* wurtzite gallium arsenide (P6$_3$mc), -0.75% uniaxial strain along [0001]: MACE-MPA-0+D3(BJ) (machine-learned potential) energy relative to the unstrained cell 0.586 meV/atom, uniaxial stress, positive in tension -1.096 GPa
* Sn4Ge7Si (P3m1), -0.8% biaxial strain in the (0001) plane: LDA strain normal to the (0001) plane 0.365 %
* rhombohedral Hf$_4$C$_3$N (R$\bar{3}$m): revPBE calculated band gap 0.00 eV
* rhombohedral Co$_4$InGe$_3$ (R3): PBEsol density 9.262 g/cm³, mean distance to the nearest neighbour 2.376 Å, lattice constant a 6.511 Å, lattice constant c 8.328 Å, mean distance from the In site to its 13 nearest neighbours 2.713 Å
* tetragonal Pb$_2$F$_2$ClBr (P4mm), +3% uniaxial strain along [100]: HSE06 calculated band gap 4.05 eV
* BiSbCl6, sheet: HSE06 calculated band gap 3.70 eV
* Ba2SiN2Cl2 (C2/m): PBE bulk modulus 32 GPa
* cubic ordered Ba$_{0.5}$Ca$_{0.5}$TiO$_3$ (Fm$\bar{3}$m): MACE-MPA-0+D3(BJ) (machine-learned potential) bulk modulus 186 GPa
* monoclinic GeSi$_6$C (Cm): PET-OMat-S (machine-learned potential) volume 17.8 Å³/atom
* Sc2In2Al3N7 (Cm), -2.25% biaxial strain in the (001) plane, other dimensions held: PBEsol mean distance to the nearest neighbour 2.031 Å, shortest distance from In to its first shell of neighbours 2.167 Å, longest distance from In to its first shell of neighbours 2.320 Å
* trigonal lanthanum scandate (P3m1): r2SCAN electron effective mass 1.02 m_e
* rhombohedral NaInF$_4$ (R$\bar{3}$m): PBE (remark: doubtful) hole mass (harmonic mean over directions) 5.134 m_e